Computed values

| crystal | space group | system | method | remark | result |
|---|---|---|---|---|---|
| θ-aluminium oxide | #12 | Mg(Al)-Si(Al) associate, charge -1, spin 1/2, on the Al site with 4 O at a mean 1.77 Å and the Al site with 6 O at a mean 1.93 Å, about C1 symmetry, nucleus: O with 1 Si at 1.77 Å and 3 Al at 1.96 to 2.03 Å, 1.77 Å from the atom with the most spin | DD-PBE0 on HSE06 geometries | this charge is never the stable one | ¹⁷O Fermi contact term -116 MHz; anisotropic ¹⁷O hyperfine coupling constant b (A∥ = a + 2b) -10.1 MHz; ¹⁷O quadrupole coupling constant -2.71 MHz; Voronoi atomic spin population ρ 0.080 electrons |
| gaseous Co(SiH3)(CO)2 | - | name: dicarbonyl(silyl)cobalt | binary-encounter-Bethe (BEB) theory on G0W0 levels//ωB97X-D3(BJ) | not checked against measurements; a ground state's spin is unsure | Maxwellian electron-impact ionization rate coefficient at Te = 2 eV 6e-16 m³/s; Maxwellian electron-impact ionization rate coefficient at Te = 3 eV 3.9e-15 m³/s; Maxwellian electron-impact ionization rate coefficient at Te = 5 eV 2.1e-14 m³/s; Maxwellian electron-impact ionization rate coefficient at Te = 10 eV 1e-13 m³/s |
| hexagonal boron nitride | - | N(B)-H(i) associate, at the measured lattice, charge 0, spin 1/2, about Cs symmetry, nucleus: N with 2 N at 1.40 Å, part of the defect and with the most spin | hybrid DFT (HSE06) | - | smallest-magnitude principal value of the ¹⁴N hyperfine tensor 1.23 MHz; intermediate-magnitude principal value of the ¹⁴N hyperfine tensor 2.75 MHz; principal ¹⁴N hyperfine coupling constant of largest magnitude 123 MHz; part of the ¹⁴N hyperfine constant a_iso due to core-electron spin polarization -39.5 MHz |
| titanium disilicide | #70 | suspended (010)-oriented film, 1.24 nm in thickness,, a < b < c setting, 18 layers of atoms, top and bottom cleaved 0.72 Å beyond the next Ti layer to expose Si, top covered with an ordered array of 4.9 F adatoms per nm² | DFT (r2SCAN) | - | perpendicular offset Δz of F above the highest-lying atom of the film 1.37 Å; closest contact distance from adsorbed fluorine to any titanium atom 1.80 Å |
| a-Ga-Zn-O (cation ratio Ga:Zn = 5:1) | - | H atom (neighbours Ga at 1.60 Å (which has 3 O); nearest O at 2.41 and 2.46 Å) at an O vacancy holding one H (charge -1; as H on metal; the missing O was bonded to 3 Ga; nearest metals Ga at 1.5 Å, Ga at 1.5 Å, Ga at 1.8 Å, Ga at 3.3 Å and Ga at 3.5 Å) | DFT (r2SCAN) | such values missed their lab check, which had only other elements; a learned potential made the glass; metals trap two of the electrons | ²H quadrupole coupling constant C_Q 0.072 MHz; electric field gradient asymmetry parameter 0.14 |
| initially bare CoSi2(111), ending in a Si-Co-Si trilayer, after adsorbing 16.4 Cl per nm² | - | removal of one surface atom as CoCl3(g), 1.10 nm² cell | RPBE//r2SCAN+rVV10 | not checked against measurements; a rebuilt layer, which a real surface needn't reach; an upper bound; r2SCAN+rVV10's magnetism here may be an artefact | E_rem, lowest value among the sites found, any ligands sourced from the surface 0.95 eV |
| CO adsorbed on Al-terminated D023-ZrAl3(110) | - | - | r2SCAN+rVV10//rev-vdW-DF2 | the same calculation in rev-vdW-DF2 missed its lab check on binding energies | harmonic ΔG_ads at 200 °C, 10 Pa 0.08 eV; harmonic ΔG_ads at 300 °C, 10 Pa 0.31 eV; harmonic ΔG_ads at 400 °C, 10 Pa 0.53 eV |
| Si-rich a-SiN:H with 13 at.% H (Si52N56H16 model) | - | reaction Si-Si + H2 → Si-H + H-Si of one molecule with one Si-Si bond, at a representative 2.43 Å Si–Si bond, attacked Si coordinated by 1 H, 2 N and 1 Si, leaving Si by 3 N and 1 Si at 91°, 98° and 145° to the bond | rev-vdW-DF2 on r2SCAN+rVV10 geometries | not checked against measurements; the glass is a bond-switching model | reactant complex energy with respect to the isolated molecule and the empty glass -0.06 eV |